formula  symmetry  theory  remark  hole effective mass (harmonic mean over directions) [m₀]
Bi2Ge2S2Te3  R3m  rVV10  doubtful: two programs disagree under rVV10  1.399